DFT results

Q: What does r2SCAN give for Fe2CuAl (#139)?
A: The spectral width of the hyperbolic regime is 0.00 eV and the mean interband ε″ (800–2500 nm) is 26.

Task: estimate the r2SCAN result for NiRh3Al4 (#123).
Answer: spectral width of the hyperbolic regime 0.00 eV and mean interband ε″ (800–2500 nm) 29

Q: What does r2SCAN give for Ti5Si3 (#193)?
A: The spectral width of the hyperbolic regime is 0.00 eV and the mean interband ε″ (800–2500 nm) is 33.

Q: What does r2SCAN give for ZrTi2Ir2In3 (#38)?
A: The spectral width of the hyperbolic regime is 0.00 eV and the mean interband ε″ (800–2500 nm) is 51.

Task: estimate the r2SCAN result for Sc8NSe3S3 (#166).
Answer: spectral width of the hyperbolic regime 0.00 eV and mean interband ε″ (800–2500 nm) 33

Q: What does r2SCAN give for BaAu2Ge2 (#139)?
A: The spectral width of the hyperbolic regime is 0.15 eV and the mean interband ε″ (800–2500 nm) is 25.

Q: What does r2SCAN give for Sr2Pt4Al3Si (#115)?
A: The spectral width of the hyperbolic regime is 0.00 eV and the mean interband ε″ (800–2500 nm) is 36.

Task: estimate the r2SCAN result for Rh2PtSn4 (R-3m).
Answer: spectral width of the hyperbolic regime 0.00 eV and mean interband ε″ (800–2500 nm) 30

Q: What does r2SCAN give for SrGaSn3 (#12)?
A: The spectral width of the hyperbolic regime is 0.00 eV and the mean interband ε″ (800–2500 nm) is 49.

Q: What does r2SCAN give for LaMg2AuGa (I4mm)?
A: The spectral width of the hyperbolic regime is 0.00 eV and the mean interband ε″ (800–2500 nm) is 37.

Q: What does r2SCAN give for Ni9Al3C (#123)?
A: The spectral width of the hyperbolic regime is 0.00 eV and the mean interband ε″ (800–2500 nm) is 60.

Task: estimate the r2SCAN result for Mg3Ag3Al2 (#71).
Answer: spectral width of the hyperbolic regime 0.00 eV and mean interband ε″ (800–2500 nm) 53

Q: What does r2SCAN give for LaMg6Zn4 (#187)?
A: The spectral width of the hyperbolic regime is 0.00 eV and the mean interband ε″ (800–2500 nm) is 52.

Task: estimate the r2SCAN result for SrIrPdAl5 (Imm2).
Answer: spectral width of the hyperbolic regime 0.00 eV and mean interband ε″ (800–2500 nm) 37

Q: What does r2SCAN give for Sr2Pt3AlGe4 (#115)?
A: The spectral width of the hyperbolic regime is 0.00 eV and the mean interband ε″ (800–2500 nm) is 31.

Task: estimate the r2SCAN result for Ca2RhPd (P4/mmm).
Answer: spectral width of the hyperbolic regime 0.00 eV and mean interband ε″ (800–2500 nm) 27